Calculated properties

formula  space group  system  functional  remark  result
4H-SiC  P6₃mc, #186  fluorine-boron pair (Fᵢ–B_C), ground-state configuration in each charge state  HSE06  not checked against measurements  change in charged-state formation energy at E_F = VBM, q = +1, hydrostatic ΔV/V = -1.5% 297 meV; change in charged-state formation energy at E_F = VBM, q = +1, hydrostatic ΔV/V = +1.5% -290 meV; strain-induced shift in formation energy under -2% in-plane biaxial strain on (001), q = +1, E_F = E_VBM 463 meV; ΔE_form (-1% strain, uniaxial stress ∥ [100], q = +1, E_F at VBM, most stable orientation) 118 meV; ΔE_form (+1% strain, uniaxial stress ∥ [100], q = +1, E_F at VBM, most stable orientation) -78 meV
monoclinic HfO₂  P2₁/c, #14  tungsten on the hafnium site (W_Hf), ground-state configuration in each charge state  HSE06  the supercell may bias an open shell's anisotropy; not checked against measurements  formation energy change ΔE_form of the defect in charge state 0 for a -1.5% hydrostatic change in cell volume -51 meV; formation energy change ΔE_form of the defect in charge state 0 for a +1.5% hydrostatic change in cell volume 57 meV; strain-induced shift in formation energy under -2% in-plane biaxial strain on (001), charge state q = 0 -96 meV; strain-induced shift in formation energy under +2% in-plane biaxial strain on (001), charge state q = 0 67 meV; change in defect formation energy at -1% strain under uniaxial stress along [100], charge state 0 -7 meV; change in defect formation energy at +1% strain under uniaxial stress along [100], charge state 0 8 meV
diamond cubic Si  Fd3̄m, #227  substitutional gallium (Ga_Si), ground-state configuration in each charge state  HSE06  -  change in charged-state formation energy at E_F = VBM, q = -1, hydrostatic ΔV/V = -1.5% 30 meV; change in charged-state formation energy at E_F = VBM, q = -1, hydrostatic ΔV/V = +1.5% -31 meV; strain-induced shift in formation energy under -2% in-plane biaxial strain on (001), q = -1, E_F = E_VBM -49 meV; strain-induced shift in formation energy under +2% in-plane biaxial strain on (001), q = -1, E_F = E_VBM -222 meV; change in defect formation energy at -1% strain under uniaxial stress along [110], charge state -1, Fermi level at the VBM -62 meV; change in defect formation energy at +1% strain under uniaxial stress along [110], charge state -1, Fermi level at the VBM -52 meV